Compound; Symmetry; System; Method; Remark; Result
C54 TiSi2(001)/TiN(111) (N-terminated) coincidence interface with Ti at a substitutional Si site; -; substituting on the most open Si site, one antisite atom per 1.38 nm², matched at 7:19 surface cells, rotated by 4.2°, TiN strained by -3.1% and -3.6%, with a the shortest axis and c the longest; r2SCAN meta-GGA; "not checked against measurements; an idealized interface, with no sites tried inside the TiN"; energy change on moving the solute from a substitutional site in bulk TiSi2 to the segregation site -2.75 eV
GaF3(01-12) at its fivefold site; -; reaction Ga(C2H5)2* + F* + Zn(C2H5)2(g) → Ga(C2H5)3* + ZnF(C2H5)(g) at a top Ga atom (originally bonded to 5 F), 2.01 nm² cell; rev-vdW-DF2//r²SCAN+rVV10; "not checked against measurements; a state may be metastable"; energy of reaction for ligand uptake 0.28 eV
baddeleyite-type hafnium oxide; -; Ti_Hf–Li_i complex, charge +1; r2SCAN meta-GGA; -; "Bader atomic charge at a single O site (distance to defect centre: 2.9 Å) -1.32 e; Bader atomic charge at a single Hf site (distance to defect centre: 3.0 Å) 2.65 e; Bader atomic charge at a single O site (distance to defect centre: 3.0 Å) -1.31 e; Bader atomic charge at a single Hf site (distance to defect centre: 3.3 Å) 2.66 e; Bader atomic charge at a single Hf site (distance to defect centre: 3.4 Å) 2.63 e; Bader atomic charge at a single Hf site (distance to defect centre: 3.6 Å) 2.66 e"
rearranged form of amorphous InGaZnO4 with OH, then modified (added HF: 5.2 per nm²); -; recoil ejection of ZnF from the surface, kick along the outward normal to the group ZnF as a whole with ligands that it shared with its neighbours, which has 3 Zn-O, 1 Zn-F and 1 F-Zn bonds to the surface and whose Zn lies 3.80 Å below the highest atom, 1.16 nm² cell at 0 K, one trajectory after a recoil of 10.98 eV; r²SCAN molecular dynamics; "may be off, as the trajectory didn't conserve energy well; a learned potential made the glass"; "θ of ejected ZnF2(OH2) (from the normal, on clearing the surface) 50 degrees; parallel kinetic energy E_∥ of ZnF2(OH2) on clearing the surface 0.43 eV; kinetic part of the ZnF2(OH2) rovibrational energy at escape 1.02 eV; substrate kinetic energy as ZnF2(OH2) escapes from the surface 2.33 eV; max. displacement in the slab as the ZnF2(OH2) group gets clear 3.99 Å"
wurtzite gallium nitride; No. 186; Li_Ga–Li_i complex, in its lowest form at each charge; DD-r²SCAN; not checked against measurements; "relaxation volume ΔV_rel of the +1 charge state, Fermi energy at the valence band edge 7.2 Å3; relaxation volume of the defect with charge +1, electron chemical potential at the CBM 13.3 Å3; change in formation energy per unit tensile biaxial strain in the (001) plane for charge state +1 with the Fermi level at the valence band maximum -197 meV/%; strain derivative of the defect formation energy for uniaxial stress along [100] (tensile strain positive), charge state +1, E_F at the VBM, minimum over defect orientations -71 meV/%; upper limit over orientations of the formation energy vs. tensile strain slope, uniaxial stress along [100], charge +1, Fermi energy at the valence band edge -64 meV/%"
clean anatase-TiO2(101) slab; -; "surface O atom (bonded to O and 2 Ti; 1.8 Å below the adsorbate-free surface's top heavy atom; one of 2 alike) beside reacted XeF2 (split into Xe (with no bond to the surface) and 2 × F (on Ti)), coverage 0.86 per nm²"; r²SCAN ΔSCF on r²SCAN+rVV10 geometries; "its lab check passed, but had no case like this; other products may be lower"; initial-state term of ΔE_B(O 1s) relative to the substrate line 1.68 eV
gaseous SbCl2(NEt2); -; name: dichloro(diethylamido)antimony; B2GP-PLYP-D3(BJ)//ωB97X-D3(BJ); not checked against measurements; "vertical ionisation energy (VIE) 8.52 eV; adiabatic electron affinity E_ea 1.44 eV; negative-ion vertical detachment energy 2.91 eV"
aqueous Ge(OGeH3)2(OH)-OGeH3 + F⁻ reaction (Ge–O cleavage, GeO2 cluster model); -; 3 further explicit waters, etchant at 1 mol/L, associative path; PBE0-D3(BJ)/SMD//B3LYP-D4; this method missed its lab check; "G_rel of the reactant complex (RC) at 25 °C, with the infinitely separated reactants set to zero 21.8 kJ mol⁻¹; Gibbs free energy change at 25 °C from the separated reactants to transition state 1 (Ge-F bond-forming step) 40.8 kJ mol⁻¹; ΔG for forming the first intermediate, an adduct, from the separate reactants at 25 °C 27.4 kJ mol⁻¹; free energy of the second transition state (2 hydrogen transfers) with respect to the isolated reactants at 25 °C 75.1 kJ mol⁻¹; ΔG(separated reactants → adduct Int2) at 25 °C 77.4 kJ mol⁻¹; Gibbs free energy change for forming the third intermediate (adduct) from the isolated reactants at 25 °C 78.5 kJ mol⁻¹"